Calculated properties

| crystal | space group | theory | Au d bandwidth Wd (middle 80% of filled states) [eV] |
|---|---|---|---|
| CaAuPb | F-43m | r2SCAN | 0.93 |
| YAuPb | F-43m | r2SCAN | 1.07 |